DFT results

SiH2(NEt2)2 adsorbed on bare bixbyite Y2O3(111), molecularly adsorbed at 0.52 per nm²; r²SCAN+rVV10; shortest bond from adsorbate N to surface Y: 2.68 Å; shortest bond from adsorbate H to surface Y: 2.27 Å; shortest bond from adsorbate Si to surface O: 1.72 Å; largest change in Si-N bond length on adsorption: 0.150 Å; largest change in Si-H bond length on adsorption: 0.131 Å; largest change in C-N bond length on adsorption: 0.020 Å